{"formula": "α-quartz SiO2(0001) with 9.7 geminal silanols per nm²", "case": "reaction O-H* + WF6 → O-WF5* + HF (first ligand exchange), 1.44 nm² cell", "xc": "r2SCAN+rVV10", "remark": "not checked against measurements", "adsorption energy before reaction (negative if bound) [eV]": -0.34, "reaction energy (from the separated reactants to the separated products) [eV]": 0.38, "reaction energy (from the separated reactants to the separated products, at the best site found) [eV]": 0.21, "reaction energy (from the separated reactants to the adsorbed products, before desorption) [eV]": 0.40, "desorption energy of the gaseous product [eV]": -0.03}
{"formula": "Ge(110) surface with each topmost Ge atom bonded to one H atom", "case": "etch step (*Ge)(*GeH)2GeH + HCl(g) → (*GeH)2GeHCl + *GeH (HCl breaking the Ge-Ge back bond), 1.36 nm² cell", "xc": "HSE06-D3(BJ)//r2SCAN+rVV10", "remark": "not checked against measurements", "adsorption energy before reaction (negative if bound) [eV]": -0.18, "reaction energy (from the separated reactants to the product) [eV]": 0.00}
{"formula": "(2×1)-reconstructed Si(100) surface with each dimer atom capped by a single Cl", "case": "etch step Cl2(g) → Cl (on a further Si) + Cl (on a further Si and its neighbour Si), with the surface's Si-Si parted (the first reaction of Cl2 near the C-Si dimer bond of (*Si)2(*SiCl)CCl; C in place of the reacting Si atom), 1.18 nm² cell", "xc": "r2SCAN+rVV10", "remark": "not checked against measurements", "adsorption energy before reaction (negative if bound) [eV]": -0.19, "reaction energy (from the separated reactants to the product) [eV]": -1.44}
{"formula": "Si0.5Ge0.5(100)-(2×1) surface, each dimer atom capped by one Cl", "case": "etch step (*Ge)(*Si)SiCl2 + Cl2(g) → (*Ge)SiCl3 + *SiCl (Cl2 breaking the Si-Si back bond; once the site has reacted with 1 Cl2), 1.22 nm² cell", "xc": "RPBE//r2SCAN+rVV10", "remark": "not checked against measurements; includes the strain of a crowded layer; one random arrangement of the alloy", "adsorption energy before reaction (negative if bound) [eV]": 0.10, "reaction energy (from the separated reactants to the product) [eV]": -1.49}
{"formula": "β-Si3N4(0001) with NH2 and NH coverages of 6.0 and 6.0 nm⁻²", "case": "etch step (*N)2(*NH)Sn(NH2) + HF(g) → (*N)2(*NH)SnF + NH3(g) (HF replacing NH2; Sn in place of the reacting Si atom), 1.50 nm² cell", "xc": "rev-vdW-DF2//r2SCAN+rVV10", "remark": "not checked against measurements", "adsorption energy before reaction (negative if bound) [eV]": -0.85, "reaction energy (from the separated reactants to the separated products) [eV]": -0.62, "reaction energy (from the separated reactants to the adsorbed products, before desorption) [eV]": -0.83, "desorption energy of the gaseous product [eV]": 0.21}
{"formula": "5-coordinate surface site on α-AlF3(01-12)", "case": "ligand transfer F* + SiBr4 → Br* + SiFBr3, which hands Br to a top Al atom (originally bonded to 5 F), 1.92 nm² cell", "xc": "HSE06-D3(BJ)//r2SCAN+rVV10", "remark": "not checked against measurements", "adsorption energy before reaction (negative if bound) [eV]": -0.66, "reaction energy (from the separated reactants to the adsorbed products, before desorption) [eV]": -0.43}
{"formula": "clean (0001)-oriented α-Al2O3 slab", "case": "ligand transfer O* + TiF4 → O-TiF3* + F*, which hands F to a top Al atom (originally bonded to 3 O), 1.37 nm² cell", "xc": "r2SCAN+rVV10", "remark": "not checked against measurements", "adsorption energy before reaction (negative if bound) [eV]": -4.55, "reaction energy (from the separated reactants to the product) [eV]": -4.54}
{"formula": "monoclinic ZrO2(-111), bare", "case": "reaction SiH2Cl2 → SiH2Cl* + Cl* (dissociative adsorption), 1.33 nm² cell", "xc": "r2SCAN+rVV10", "remark": "not checked against measurements", "adsorption energy before reaction (negative if bound) [eV]": -1.50, "reaction energy (from the separated reactants to the product) [eV]": -2.24, "reaction energy (from the separated reactants to the product, at the best site found) [eV]": -2.62}